formula & case & functional & remark & saddle-point energy relative to the neutral dangling bond and HCl at infinite separation [eV] \\
\hline
unsaturated Ge bond with Ge_2Si back-bonds near the SiO2/Si0.25Ge0.75(001) interface, Si0.25Ge0.75 being strain-free & 0.5 Å into the Si0.25Ge0.75 from interface 2, total charge 0, reaction: Ge• + HCl → Ge-Cl + H & HSE06 hybrid DFT & one path at one site in one model; a route with other bond changes is lower; not checked against measurements & 1.41 \\